Computed values

CrMo2O12W (P1, #1) by GGA-PBEsol (remark: doubtful: the cell and its end members may not have kept one structure) → ΔH_mix relative to WMoO6 (P21) and CrMoO6 (P21) 7.929 meV/atom